In2Ga2N3Sb in R3m
functional: DFT (LDA)
volume: 16.8 Å³ per atom